{"formula": "low-density non-crystalline InGaZnO₄ (mass density 5.53 g/cm³)", "case": "O atom (bonded to 2 In, 1 Ga and 1 Zn; 3.57 Å from the defect) at an O vacancy holding one H (charge -1; as H on metal; the missing O was bonded to 3 In and 1 Ga; nearest metals Zn at 1.4 Å, In at 1.8 Å, In at 2.3 Å, Ga at 3.0 Å and Ga at 3.5 Å)", "xc": "HSE06 on r2SCAN geometries", "remark": "such values missed their lab check; a learned potential made the glass; metals trap two of the electrons, and in HSE06 such forms are almost never as stable as charge +1; includes a lasting rearrangement of the glass", "NQCC C_Q for ¹⁷O [MHz]": -1.82}